Cs2CuNbTe4 (Fddd, orthorhombic)
functional: DD-r²SCANH with spin-orbit coupling
excess of the least direct gap over the band gap by DD-r2SCANH: 0.22 eV

BeW2O7 (Pnn2, orthorhombic)
functional: DFT-r2SCAN
density: 6.30 g/cm³
cohesive energy: 6.31 eV/atom

scheelite CaWO4
functional: DFT-r2SCAN
highest vibration at Γ, without the longitudinal shift: 925 cm⁻¹
strongest Raman line between 120 and 400 cm⁻¹: 333 cm⁻¹
scattering efficiency of the strongest Raman line between 120 and 400 cm⁻¹: 133.5 10⁻⁹ per cm and steradian
scattering efficiency of all the Raman lines between 120 and 400 cm⁻¹, longitudinal ones aside: 298.6 10⁻⁹ per cm and steradian
share of the strongest Raman line between 120 and 400 cm⁻¹ in the spectrum's area: 15 %
experimental value: highest zone-centre phonon 912 cm⁻¹ (scheelite, single crystal, Raman, Ag mode)

NaCa3SbO6 (R-3c)
functional: DFT-PBEsol
mean linear thermal expansion at 300 K in the full quasi-harmonic approximation by PBEsol: 12.6 10⁻⁶/K
share of the other modes' expansion at 300 K that stiffening modes cancel, by PBEsol: 0.0 %

ZrIn2 (Cmmm, orthorhombic)
functional: DFT-r2SCAN
density: 8.00 g/cm³
energy above competing phases: -20 meV/atom
states at Fermi level: 0.35 per eV per atom

K2CdSn (Cmcm, orthorhombic)
functional: r²SCAN+rVV10
hole mass in the heaviest direction: 2.26 mₑ
holes' distance to the next band at their edge: 0.60 eV
electrons' least distance to the next band, among the states near their edge: 0.57 eV
holes' least distance to the next band, among the states near their edge: 0.50 eV
mean mass of the heavier carrier: 0.76 mₑ
contrast between the electrons' and the holes' directions: 5.0

K4HfTe3Cl2 (Cmcm, orthorhombic)
functional: r²SCAN+rVV10
lowest optical vibration: 25 cm⁻¹
highest vibration at Γ, with the longitudinal shift: 200 cm⁻¹

Pb3InTe4 (R-3m, rhombohedral)
functional: r²SCAN+rVV10
volume: 33 Å³/atom

ScNb4GaSi2 (C2/m)
functional: DFT-r2SCAN
energy of formation: -0.6 eV/atom

PtAuInSn (P3m1, trigonal)
functional: DFT-PBEsol
resistivity at 300 K of a square wire 8 nm wide: 17.0 μΩ cm

RbKSe3 (Cmc21, orthorhombic)
functional: r²SCAN+rVV10
net moment: 0.0 μB/atom

Th2Al2C3 (C2/m, monoclinic)
functional: DFT-PBEsol
lowest plasma frequency of any direction: 1.77 eV
highest plasma frequency of any direction: 2.59 eV
root-mean-square Fermi velocity: 3.37 10⁵ m/s
resistivity times mean free path: 39.5 10⁻¹⁶ Ω m²
resistivity times mean free path, along the best axis: 28.1 10⁻¹⁶ Ω m²
resistivity times mean free path, along the worst axis: 61.7 10⁻¹⁶ Ω m²

Cs3AgPb9 (P-62m, hexagonal)
functional: DFT-r2SCAN
density: 6.84 g/cm³
energy above competing phases: 77 meV/atom
cohesive energy: 2.50 eV/atom
states at Fermi level: 0.15 per eV per atom

KCuAl2Te4 (Ama2, orthorhombic)
functional: r²SCAN+rVV10
calculated band gap: 1.2 eV

TlAgTe (P4/nmm)
functional: DFT-r2SCAN
density: 8.19 g/cm³
cohesive energy: 2.66 eV/atom

CaCu4P2 (R-3m, rhombohedral)
functional: r²SCAN+rVV10
density: 5.81 g/cm³
energy above competing phases: 41 meV/atom
cohesive energy: 4.17 eV/atom
states at Fermi level: 0.19 per eV per atom